Computed values

TaVO4 (space group Cmmm, no. 65), chlorine on the oxygen site (next to 1 Ta and 2 V), x_Cl = 25% by LDA -> density of states within about 0.4 eV of the Fermi level 0.539 states/eV per atom, spin polarisation near the Fermi level 46.63 %, net spin moment of the cell 2.731 μB, largest spin moment on one atom 2.090 μB